ordered Mg0.25Zn0.75Se (P-43m, no. 215), Ni_{Zn}, alloy with ordered site occupancies | DD-RSH-CAM (remark: this method missed its lab check) | only stable charge 0.00 e